Simulation summary

[HSE06] NaCrVSe4 in Pm: calculated band-gap energy = 0.57 eV
[HSE06] Cs3Ge2Br3Cl4 in Imm2: calculated band-gap energy = 1.76 eV
[HSE06] CsTlGa2Cl8 in R-3: calculated band-gap energy = 5.39 eV
[HSE06] TbMgInCl6 in P-31c (remark: 4f levels left out): calculated band-gap energy = 4.47 eV
[HSE06] barium bromate (Ba(BrO3)2) in C2/c: calculated band-gap energy = 6.00 eV
[HSE06] KNaPtH6 in P312: calculated band-gap energy = 4.94 eV
[HSE06] C3H6N8 in P-1: calculated band-gap energy = 5.27 eV
[HSE06] Mg3MnBr8 in R-3m: calculated band-gap energy = 4.84 eV
[r2SCAN] VRhPt2 in Ama2: calculated band-gap energy = 0.00 eV
[HSE06] Li2Sc2HfS6 in C2/m: calculated band-gap energy = 2.34 eV
[HSE06] MgHf2N3 in Pnma: calculated band-gap energy = 0.00 eV
[r2SCAN+rVV10] Na4Y3ScTe8 in R-3m: calculated band-gap energy = 1.30 eV